DFT results

Within r2SCAN, tetragonal MnAu2 (I4/mmm, #139) is found to have a ΔEf of -0.30 eV atom⁻¹.
cubic Ni2GeO4 (Fd-3m, #227) was studied in r²SCAN+U, where its min ω_opt(Γ) equals 168 1/cm.
Within r2SCAN, AgCO3 (C2/c) is found to have a V/N of 11.7 Å^3/atom.
Within Boltzmann equation in r²SCAN+U, with Ca's mass set to 112.4, monoclinic Ca2Pd3O8 (C2/m, #12) (temperature: 300, mass of: Ca, mass: 112.4) is found to have a Tr(κph)/3 at room temperature from the phonon Boltzmann equation at the r2SCAN+U level, with one atomic species assigned a different mass of 13.69 W/m·K, a largest principal value of the r2SCAN+U BTE lattice thermal conductivity tensor at room temperature after mass substitution on one element of 15.39 W/m·K, a lowest directional κL at room temperature (r2SCAN+U, phonon BTE, one element's mass altered) of 10.51 W/m·K, a κL,max/κL,min at room temperature with the mass of one element modified (r²SCAN+U, BTE) of 1.47, an isotopically pure κ_lat at room temperature (orientational average, phonon BTE, r²SCAN+U, mass substitution on one element) of 14.04 W/m·K and a mean relative phonon linewidth at room temperature (BTE, r2SCAN+U, one element's mass changed) of 0.72 %.
tetragonal Zn5SeS4 (I-4, #82) was studied in r²SCAN with independent particles and HSE06's gap, where absorption reaches 1 per μm, where its photon energy at which the absorption coefficient reaches 1 μm⁻¹ equals 3.27 eV.
Within r2SCAN, monoclinic Bi3InTa4O16 (001) (P2, #3) is found to have a surface energy per unit area of 0.93 J m⁻².
tetragonal Mg4CdS5 (I-4m2, #119) was studied in HSE06, where its calculated energy gap equals 3.73 eV.
Within r²SCAN+rVV10, monoclinic InAsTe3 (P21/m, #11) is found to have a ΔEf of -0.19 eV atom⁻¹.